Calculated properties

DFT-PBEsol gives a substrate-free layer, 0.68 nm thick, parallel to the (111) plane of Pt (Fm-3m) (3 atomic layers thick, top surface covered by an ordered fluorine overlayer at 7.5 atoms nm⁻², T = 300 K, current ∥ [1-21]) (remark: not checked against measurements) a ballistic conductance divided by width (Gb/W) of 14.3 G₀/nm, a Sharvin conductance per unit cross section GSh/A of 1.63 ×10¹⁵ S/m², an area-normalized ballistic conductance relative to bulk of 0.754, a σ/σ_bulk (same constant τ) of 0.630 and a ballistic conductance normalized to the clean-film value in the same crystallographic direction of 0.904. DFT-r2SCAN gives a free-standing 2.92 nm thick (111) film of TaN (Fm-3m) (23 atomic layers, both faces Ta-terminated, 300 K, current along [10-1]) (remark: not checked against measurements) a G_ball/W (ΔEF = -0.2 eV) of 35.5 G₀/nm, a G_ball/W (ΔEF = -0.1 eV) of 34.6 G₀/nm, a G_ball/W (ΔEF = +0.1 eV) of 35.4 G₀/nm and a G_ball/W (ΔEF = +0.2 eV) of 37.9 G₀/nm. RPBE on rescaled r2SCAN geometries predicts that a substrate-free layer, 3.11 nm thick, parallel to the (110) plane of Al2Cu (I4/mcm) (29-layer slab, Al-terminated on both sides, outermost Al–Al interlayer spacing 1.35 Å before relaxation, ordered F adlayer on the top surface at 4.9 atoms/nm², transport along [1-1-1] at 300 K) (remark: not checked against measurements) has a ballistic conductance divided by width (Gb/W) of 27.8 G₀/nm, a Sharvin conductance per unit cross section GSh/A of 0.679 ×10¹⁵ S/m², an area-normalized ballistic conductance relative to bulk of 0.700, a σ/σ_bulk (same constant τ) of 0.555 and a ballistic conductance normalized to the clean-film value in the same crystallographic direction of 0.847. DFT-r2SCAN gives a substrate-free layer, 1.05 nm thick, parallel to the (100) plane of AlOs (Pm-3m) (7 atomic layers thick, Al-terminated top and bottom, current in the [011] direction at 300 K) (remark: not checked against measurements) a ballistic conductance divided by width (Gb/W) of 12.0 G₀/nm, a Sharvin conductance per unit cross section GSh/A of 0.885 ×10¹⁵ S/m², an area-normalized ballistic conductance relative to bulk of 0.652 and a σ/σ_bulk (same constant τ) of 0.541. PBEsol + non-self-consistent spin-orbit coupling on rescaled r2SCAN geometries predicts that a substrate-free layer, 5 nm thick, parallel to the (111) plane of Au (Fm-3m) (21-layer slab at 300 K, current in the [1-21] direction) (remark: not checked against measurements) has a G_ball/W (ΔEF = -0.2 eV) of 52.7 G₀/nm, a G_ball/W (ΔEF = -0.1 eV) of 53.3 G₀/nm, a G_ball/W (ΔEF = +0.1 eV) of 54.3 G₀/nm and a G_ball/W (ΔEF = +0.2 eV) of 54.5 G₀/nm. PBEsol + non-self-consistent spin-orbit coupling on rescaled r2SCAN geometries gives a free-standing 0.33 nm thick (101) film of Pt2Si (I4/mmm) (3 atomic layers, both faces Pt-terminated and cut 0.82 Å above the next Si layer, 300 K, current along [010]) (remark: not checked against measurements) a G_ball/W (ΔEF = -0.2 eV) of 4.41 G₀/nm, a G_ball/W (ΔEF = -0.1 eV) of 4.47 G₀/nm, a G_ball/W (ΔEF = +0.1 eV) of 2.71 G₀/nm and a G_ball/W (ΔEF = +0.2 eV) of 1.81 G₀/nm. RPBE on rescaled r2SCAN geometries gives a free-standing 0.99 nm thick (010) film of ZrSi2 (Cmcm) (6 atomic layers, both faces Si-terminated and cut 2.14 Å above the next Zr layer, 300 K, current along [100]) (remark: not checked against measurements) a G_ball/W (ΔEF = -0.2 eV) of 11.2 G₀/nm, a G_ball/W (ΔEF = -0.1 eV) of 11.4 G₀/nm, a G_ball/W (ΔEF = +0.1 eV) of 10.4 G₀/nm and a G_ball/W (ΔEF = +0.2 eV) of 8.90 G₀/nm. PBEsol on rescaled r2SCAN geometries predicts that a substrate-free layer, 1.86 nm thick, parallel to the (110) plane of RuSi (Pm-3m) (9-layer slab at 300 K, current in the [1-10] direction) (remark: not checked against measurements) has a G_ball/W (ΔEF = -0.2 eV) of 12.3 G₀/nm, a G_ball/W (ΔEF = -0.1 eV) of 11.8 G₀/nm, a G_ball/W (ΔEF = +0.1 eV) of 10.5 G₀/nm and a G_ball/W (ΔEF = +0.2 eV) of 9.31 G₀/nm.